Simulation summary

1. Mg2Rh9Zn (space group P4/mmm), ruthenium substitutional on rhodium (Ru_Rh) (site 1 of 4), 1 in 36: r2SCAN density of states within about 0.4 eV of the Fermi level 1.063 states/eV per atom
2. TaNbVW, film, in (110) orientation,, about 11 Å thick: HSE12s calculated band gap 0.0 eV
3. Pd3Sb2S2 (space group I213), neutral S vacancy, 28-atom cell: HSE06 (remark: doubtful: the cells may differ in a second way, such as a distortion that only some of them made, so their differences needn't come from the stated change) density of states within about 0.4 eV of the Fermi level 0.255 states/eV per atom
4. Sn2As2Se5 (space group P-3m1), aluminum substitutional on tin (Al_Sn), 1 in 8: r2SCAN+rVV10 calculated widest gap near the Fermi level 0.408 eV, calculated gap between filled and empty levels 0.000 eV
5. BaMgAu2 (space group R-3m): PBEsol (remark: without LO-TO splitting) top optical phonon 255 cm-1
6. AlSeI (space group C2/m), Bi substituting for Se, 1 in 12: HSE06+D3(BJ) calculated widest gap near the Fermi level 1.157 eV, calculated gap between filled and empty levels 1.152 eV, net spin moment of the cell 1 μB, largest spin moment on one atom 0.293 μB
7. MnSnSe4 (space group C2/m), isolated sheet, 2 layers: r2SCAN+rVV10 net moment 0.5 μB/atom
8. BaH2Ni3V2O10 (space group R-3m), antimony substitutional on nickel (Sb_Ni), 1 in 6: PBEsol (remark: not the ground state; doubtful: the moment doesn't fit the electron count, so bands are partly filled on this k-mesh) calculated gap between filled and empty levels 0.000 eV
9. ZrNiGe (space group P63mc): r2SCAN density of states within about 0.2 eV of the Fermi level 0.249 states/eV per atom
10. SnGeC4Si2 (space group I-4): r2SCAN elastic Debye temperature 793.1 K
11. Mn2Pd9Ag (space group P4/mmm): BEEF-vdW density of states within about 0.4 eV of the Fermi level 0.879 states/eV per atom, spin polarisation near the Fermi level -7.91 %, largest spin moment on one atom 4.001 μB
12. ZrSnS4 (space group Imma), (110) surface, 10.3 Å film: r2SCAN electron affinity 5.1 eV
13. V8Al (space group C2/m): r2SCAN density of states within about 0.4 eV of the Fermi level 1.260 states/eV per atom
14. Mg2Sn2GeO8 (space group C2/m), gallium substitutional on tin (Ga_Sn), 1 in 4: r2SCAN+D3(BJ)-ATM substitution energy 1.2 eV
15. BaPtBi (space group P-6m2), neutral platinum-on-bismuth antisite defect (Pt_Bi), 24-atom cell: r2SCAN+D3(BJ)-ATM+SOC density of states within about 0.4 eV of the Fermi level 0.640 states/eV per atom
16. Hf2Pt2GaBi (space group I-42d), (110)-oriented surface, 4.5 Å film: r2SCAN surface energy 1.6 J/m2
17. Pd4Au5 (space group Immm), (010)-oriented surface, 8.5 Å film: PET-OMat-S (machine-learned potential) surface energy 1.4 J/m2
18. KCdBiCl6 (space group P312), neutral fluorine interstitial (F_i), 27-atom cell, from the pure elements: HSE06 defect formation energy -0.7 eV
19. Zr2Co3Si4 (space group Cmce): r2SCAN density of states within about 0.4 eV of the Fermi level 0.510 states/eV per atom
20. Hf4Co2SnSb (space group P-1): r2SCAN energy of formation -0.4 eV/atom
21. Mg4Pt5Sn6 (space group Cm), neutral platinum vacancy (V_Pt) (site 1 of 5), 45-atom cell: PBEsol density of states within about 0.4 eV of the Fermi level 0.391 states/eV per atom
22. SrCaGe (space group P-62m): PET-MAD-S 1.6 (machine-learned potential) (remark: without LO-TO splitting) top optical phonon 211 cm-1
23. Y3Ir2Ga9 (space group C2/m), neutral iridium vacancy (V_Ir), 28-atom cell, from the pure elements: r2SCAN+D3(BJ) (remark: doubtful: it includes the strain energy of another functional's geometry) defect formation energy 1.3 eV
24. Cs2TlAs (space group P21/m): r2SCAN volume 42 Å³/atom
25. HfSSe (space group C2/m): HSE06+D3(BJ) mean electron mass 0.54 m_e
26. CaLa2Cu2O6 (space group I4/mmm), (101)-oriented surface, 11.1 Å film: HSE06 (remark: doubtful: it includes the strain energy of another functional's geometry) surface energy 0.8 J/m2
27. SrHN (space group I4mm), (110)-oriented surface, 13.2 Å film: r2SCAN electron affinity 1.0 eV
28. Pt2Ni8Ga (space group C2/m): PBEsol density of states within about 0.4 eV of the Fermi level 1.415 states/eV per atom, spin polarisation near the Fermi level -31.99 %, shear modulus (Hill average) 87.47 GPa, Young's modulus (Hill average) 232.7 GPa, largest spin moment on one atom 0.466 μB, Poisson's ratio (Hill average) 0.330
29. RhPCl2, isolated sheet: PBEsol (remark: doubtful) electron affinity 4.9 eV
30. GeSi3 (space group Pmmn): HSE06 calculated band gap 1.1 eV
31. Pt3S3Te2Se (space group Cm): HSE06+D3(BJ) energy of formation -0.5 eV/atom
32. Sr2AuN (space group P21/m), (010)-oriented surface, 7.8 Å film: PBEsol ionization energy 2.9 eV